DFT results

Task: estimate the r²SCAN with half a core hole result for an O atom (neighbours Ga at 1.95 Å (which has 4 O), Ga at 2.00 Å (4 O), In at 2.07 Å (4 O), Zn at 2.11 Å (5 O); 2.44 Å from the defect) at an O vacancy (charge +2; the missing O was bonded to 2 In, 1 Ga and 1 Zn; nearest metals Zn at 2.0 Å, In at 2.4 Å, Ga at 2.6 Å, In at 2.8 Å and Zn at 3.2 Å) in amorphous InGaZnO4 (cooled at 3 K/ps) (remark: such values missed their lab check; a learned potential made the glass).
Answer: shift of the onset of the O K-edge absorption (relative to the same atom without the defect) 0.50 eV and shift of the centroid of the O K-edge absorption (relative to the same atom without the defect) 0.01 eV